First-principles data

low-density a-InGaZnO4 (ρ = 4.75 g/cm³), O atom (neighbours Ga at 1.87 Å (which has 4 O), In at 2.09 Å (5 O), In at 2.21 Å (5 O), In at 2.54 Å (4 O); 2.4 Å from the defect) at an O vacancy (charge 0; the missing O was bonded to 2 In and 1 Ga; nearest metals Ga at 1.9 Å, In at 1.9 Å, In at 2.4 Å, Zn at 3.3 Å and Zn at 3.4 Å)
functional: LAK ΔSCF on r2SCAN geometries
remark: not checked against measurements; a learned potential made the glass; the structure isn't a minimum in HSE06
O 1s core-level binding energy shift relative to the O average in the defect-free film: 0.56 eV